{"compound": "Zr2Ni6Si", "space_group": "C2/m", "method": "r2SCAN", "bulk modulus [GPa]": 199}
{"compound": "Gd2GeO5", "space_group": "Pnma", "method": "r2SCAN", "nearest neighbours (Ge–O) [Å]": 1.74, "nearest neighbours (Gd–O) [Å]": 2.29}